Q: What does optPBE-vdW give for Fe5Ge [P-3m1]?
A: The density of states within about 0.2 eV of the Fermi level is 0.891 states/eV per atom, the spin polarisation near the Fermi level is -22.99 % and the largest spin moment on one atom is 2.415 μB.

Q: What does HISS give for ordered Cs0.5K0.5InPb [No. 99]?
A: The volume is 38 Å³/atom.

Q: What does GGA-PBEsol give for IrC2 [No. 71] (lattice fixed to that of IrB2)?
A: The theoretical band gap is 0.0 eV.

Task: estimate the r²SCAN result for Cd2Pb2SeTe3 [P3m1] (remark: doubtful).
Answer: hole mass (harmonic mean over directions) 0.958 m_e

Task: estimate the LAK result for LaMo2Si2C [P4/mmm].
Answer: density of states within about 0.2 eV of the Fermi level 0.400 states/eV per atom

Q: What does rMS-RPBEl give for Ir2Ni [No. 164] (uniaxial [11-20] strain of +2%)?
A: The density of states within about 0.2 eV of the Fermi level is 1.095 states/eV per atom, the mean Fermi velocity is 4.389 10⁵ m/s, the spin polarisation near the Fermi level is -12.34 % and the largest spin moment on one atom is 0.370 μB.

Task: estimate the r2SCAN+SOC result for ordered Ta0.5Nb0.5Pd [No. 123].
Answer: theoretical band gap 0.0 eV

Q: What does GGA-PBEsol give for SrCu2Te2 [No. 139] ([100] axis strained by +2.4%, remaining dimensions unchanged)?
A: The lowest optical phonon at the zone centre (negative if imaginary) is 23.10 cm⁻¹.